{"compound": "monoclinic Ga2O3", "system": "Mg_Ga–Al_Ga complex, most favourable atomic arrangement for each defect charge", "method": "HSEsol", "remark": "not checked against measurements", "relaxation volume (charge -1, Fermi level at the valence band top) [Å³]": -0.2, "relaxation volume (charge -1, Fermi level at the conduction band bottom) [Å³]": -7.3, "slope of the formation energy with tensile biaxial strain in the (001) plane (charge -1, Fermi level at the valence band top) [meV/%]": -1, "slope of the formation energy with tensile strain under uniaxial stress along [100] (charge -1, Fermi level at the valence band top) [meV/%]": -3}
{"compound": "OH-terminated α-cristobalite SiO2(101) with 4.9 single Si-OH groups per nm²", "system": "band of the Hf-C stretch of CH3 bonded to Hf (mixed with the Hf-O stretch of O bonded to C and Hf; one mode per cell) at the reacting site after the step O-H* + Hf(MeCp)2Me(OMe) → O-Hf(MeCp)Me(OMe)* + MeCpH, computational cell 1.6 nm² in area", "method": "PBEsol", "remark": "the product may have lower forms", "mean length of the stretching bonds [Å]": 2.207}